* TlNdSe<sub>2</sub> (R-3m): r²SCAN+rVV10 and r²SCAN averaged LO-phonon energy E<sub>LO</sub> 20 meV
* Nd4B4O11F2 (C2/c): DFT-r2SCAN averaged LO-phonon energy E<sub>LO</sub> 59 meV
* ordered MgTe<sub>0.75</sub>S<sub>0.25</sub> (Pmn2<sub>1</sub>): r²SCAN+rVV10 and r²SCAN averaged LO-phonon energy E<sub>LO</sub> 40 meV
* MgCN<sub>2</sub> (P6<sub>3</sub>/mmc): DFT-r2SCAN averaged LO-phonon energy E<sub>LO</sub> 72 meV